DFT results

[r²SCAN+rVV10] single Ru adatom on the W(110) surface alloy with 25 at.% Pd in the outermost layer (remark: a lower site may have been missed; the added element's arrangement is assumed): adatom–W bond length (shortest) at the most stable site = 2.39 Å, z_ad − z_top(clean) at the lowest-energy site = 1.70 Å, atoms-in-molecules (AIM) charge at the lowest-energy site = -0.57 e, absolute Hirshfeld spin moment of the adatom at its most stable site = 0.00 μ_B